First-principles data

| formula | symmetry | case | theory | remark | result |
|---|---|---|---|---|---|
| TlGaPBi | Cc | - | LDA | - | N(E) within ~0.2 eV of EF 0.040 states/eV per atom |
| ZrHf3Ge4Sb4 | I4mm | at 4 GPa | HISS | - | calculated electronic band gap 0.0 eV |
| SiBr4 | I-42m | at 2 GPa | vdW-DF2 | without LO-TO splitting | ω_max(Γ) 427 cm-1 |
| Sc2NiP (scandium nickel phosphide) | Amm2 | - | PBEsol+DMFT | - | largest paramagnetic-state d-shell local moment at long times 0.040 μ_B; largest instantaneous d-shell moment m_inst 1.018 μ_B; ratio of the quasiparticle effective mass to the band mass 1.060 |